Calculated properties

At the HISS level, a Ga vacancy near the HfO2/GaAs(110) interface (7.1 Å into the GaAs from interface 2, lower (110) GaAs surface against HfO2, 4 As nearest neighbours) (remark: one site in one model; shallow levels aren't counted; the defect moves or rebonds away from this site) shows an equilibrium trap charge state with the Fermi level at Ev of GaAs of 3 e and a most stable defect charge when the Fermi energy is at the bottom of the GaAs conduction band of -3 e.